| formula | case | method | remark | scatter (1σ) of the core-level Zn 2p binding-energy shift (over 12 sites where that is Zn) [eV] |
|---|---|---|---|---|
| amorphous InGaZnO4 (cooled at 270 K/ps) | metal atom (of those within 4 Å) whose 1s level changes most at an O vacancy (charge +2) | r²SCAN ΔSCF | not checked against measurements; a learned potential made the glass; some sites include a lasting rearrangement of the glass | 0.35 |